DFT results

According to DFT (r2SCAN), rhombohedral Cd$_2$Pb$_2$S$_3$Se (space group R$\bar{3}$m, #166) has a lowest optical phonon at the zone centre (negative if imaginary) of 42.48 cm⁻¹, a mean lattice thermal conductivity at 300 K of 1.052 W/(m K), a lattice thermal conductivity across the c axis at 300 K of 1.052 W/(m K), a lattice thermal conductivity along the c axis at 300 K of 1.051 W/(m K) and a mean lattice thermal conductivity at 300 K with a single isotope of each element of 1.053 W/(m K).